underdense amorphous InGaZnO$_{4}$ of density 5.53 g/cm³, In atom (bonded to 5 O; to 4 O without the defect; 2.72 Å from the defect) at an O vacancy holding one H (charge -1; as H on metal; the missing O was bonded to 4 In; nearest metals In at 1.9 Å, In at 2.0 Å, In at 2.5 Å, In at 2.7 Å and Ga at 3.6 Å); r2SCAN (remark: not checked against measurements; a learned potential made the glass; metals trap two of the electrons, and in HSE06 such forms are almost never as stable as charge +1; includes a lasting rearrangement of the glass; without the cell's charged background, about 0.2 eV higher per unit of positive charge; with the core hole its sign may differ); initial-state In 1s binding-energy shift (relative to its element's mean in the defect-free film) -0.61 eV; initial-state In 1s binding-energy shift (relative to the same atom without the defect) -0.35 eV
the reaction CH3CH2CH2CH* → CH3CH2CH2C* + H* on Ru(0001); optB88-vdW//rev-vdW-DF2 (remark: the same calculation in rev-vdW-DF2 missed its lab check); activation barrier from the adsorbed reactant 0.04 eV
amorphous SiO$_{2}$ with a methylated surface, used as a model of SiOCH, having 2.8 Si-CH$_{3}$ and 1.4 OH per square nanometer, reaction OH* + pyrrole → NC4H4* + H2O, 1.45 nm² slab cell, gas phase at 10 Pa; transition-state theory on ωB97M-V//r2SCAN+rVV10 (remark: r2SCAN+rVV10 missed its lab check on sticking probabilities; one patch of a glass that a learned potential made; the slab may have a lower form); log10 of the net rate per site in s⁻¹, ignoring competing reactions (150 °C) -16.2; log10 of the net rate per site in s⁻¹, ignoring competing reactions (250 °C) -13.2; log10 of the net rate per site in s⁻¹, ignoring competing reactions (350 °C) -11.1; log10 of the net rate per site in s⁻¹, ignoring competing reactions (450 °C) -9.5
amorphous HfO$_{2}$ surface bearing 6.7 OH groups per nm², reaction O-H* + MoCl5 → O-MoCl4* + HCl at a full inhibitor layer of 3-hexyne (bound by hexyne + H* → C6H11*; 2.5 per nm²), supercell area of 1.19 nm²; rev-vdW-DF2//r2SCAN+rVV10 (remark: not checked against measurements; an unconfirmed saddle; one patch of a glass that a learned potential made); transition-state energy (relative to the separated reactants) 0.32 eV; shift of the transition-state energy by the inhibitor (inhibited less uninhibited surface, each at its best site) 1.96 eV